Calculated properties

DFT (PBEsol) predicts that Ta$_{2}$NiRh$_{3}$ in C2, No. 5 (remark: doubtful: the cell and its end members may not have kept one structure) has a TaRh$_{2}$–TaNi$_{2}$ mixing energy (Immm endmembers as reference) of 7.796 meV/atom.